Simulation summary

Crystal & Space group & Method & Result \\
\hline
NiAs-type MgTe & - & r2SCAN meta-GGA & lowest zone-centre optic mode frequency (negative when imaginary) 92.73 1/cm; ε$_{∞}$ (isotropic average) 7.589; mean long-wavelength refractive index 2.755; double refraction (n$_{e}$ − n$_{o}$) 0.012 \\
ordered Mg$_{0.4}$Cd$_{0.2}$Zn$_{0.4}$Se & Imm2, orthorhombic & GGA-PBEsol & lowest zone-centre optic mode frequency (negative when imaginary) 37.69 1/cm; ε$_{∞}$ (isotropic average) 6.270; directionally averaged lattice thermal conductivity κ$_{L}$ at 300 K 6.108 W m⁻¹ K⁻¹; average lattice thermal conductivity of the isotopically pure crystal at 300 K 6.315 W m⁻¹ K⁻¹; mean long-wavelength refractive index 2.504 \\